HSE06 hybrid DFT gives oxygen-site fluorine adjacent to zirconium-site calcium in monoclinic zirconia (space group P21/c, monoclinic) (charge 0, spin 1/2, on the O site with 3 Zr at a mean 2.09 Å, about C1 symmetry, nucleus: Zr with 7 O at 2.04 to 2.35 Å, 2.06 Å from the atom with the most spin) (remark: this charge is never the stable one) a quadrupolar coupling constant of ⁹¹Zr of 25.3 MHz, a quadrupole asymmetry parameter of 0.38, an atomic spin population (Voronoi partitioning) of -0.018 electrons, an atomic s spin population ρs (PAW sphere) of -0.003 electrons, a p-orbital spin population in the atom's PAW sphere of -0.001 electrons and a d-orbital spin population in the atom's PAW sphere of -0.013 electrons.